DFT results

* NaNiVO4 in R-3: r²SCAN+U D_calc 3.46 g/cm^3, ΔE vs. competing phases 1 meV atom⁻¹
* Bi₁₆Te₂₃ in C2/m: GGA-PBEsol D_calc 6.13 g/cm^3, ΔE vs. competing phases 43 meV atom⁻¹, total DOS at the Fermi energy 0.25 per eV per atom
* Mg₂Ni₃Pt in P6₃/mmc, Vac_Mg⁰: r²SCAN change in net spin moment caused by a single vacancy 0.10 μ_B
* Ti₅TaW₃ in P31m: r²SCAN D_calc 10.85 g/cm^3, ΔE vs. competing phases 50 meV atom⁻¹, cohesive energy per atom 6.14 eV atom⁻¹, total DOS at the Fermi energy 0.91 per eV per atom
* GdUO₄ in I4₁/amd: HSE computed band-gap energy 2.30 eV
* Sr4Sc7HfZr4AsS23 in P1: r²SCAN+rVV10 D_calc 3.37 g/cm^3, cohesive energy per atom 5.64 eV atom⁻¹
* Ni₈Ru in I4/mmm, (110)-oriented surface: r²SCAN E_vac − EF 4.76 eV
* Ta₂Se in P4/ncc, (001)-oriented surface: r²SCAN+D4 E_vac − EF 3.72 eV
* Bi₇Ir(PO₄)₈ in P1: HSE computed band gap with SOC 3.37 eV
* PbCu₁₂Be₅Ge₆Se₂₄ in C2: HSE computed band-gap energy 1.12 eV
* BeRh₂O₄ in Pnma, (210)-oriented surface: r²SCAN surface energy γ 2.18 J/m²
* ZrNb7In20 in Amm2: r²SCAN (remark: −0.98 eV on another face) ΔE_N* (r2SCAN) -0.57 eV
* Li2CaLuMgAlN4 in P21/m: r²SCAN B0 126 GPa
* Sm₂Mg₂NiCuBi₄ in P3m1, (0001)-oriented surface: r²SCAN+rVV10 surface energy γ 0.67 J/m²
* ZnGa2GeAs4 in P-42c: HSE computed direct band gap 0.92 eV
* Sr₃Bi₂Si₃S₁₂ in Ia3̄d: HSE computed direct band gap 2.17 eV, computed band gap with SOC 1.84 eV
* Zr₂Be₂C₃ in R3̄m: r²SCAN shear modulus μ 188 GPa, elastic modulus (E) 440 GPa
* beta-Ca2SiO4 in P21/c: HSE computed band-gap energy 6.64 eV
* Mg₃Se₂S in Cmc2₁: r²SCAN+rVV10 volume per atom 24.8 Å³/atom
* GaN in P4₂/mnm, (100)-oriented surface, slab: large: the study of adsorption in HSE06+D4 (starting from r²SCAN's structures) HSE06+D4 adsorption energy of hydrogen -0.11 eV
* Mg₆Sn₇O₂₀ in P1̄: r²SCAN formation enthalpy -2.24 eV atom⁻¹
* RbGa₃O₅ in Pbcm: r²SCAN formation enthalpy -2.05 eV atom⁻¹
* PrErS₃ in P2₁/m, (001)-oriented surface: r²SCAN surface energy γ 0.70 J/m²
* PtAlSn in F4̄3m, (111)-oriented surface: GGA-PBEsol surface energy γ 1.05 J/m²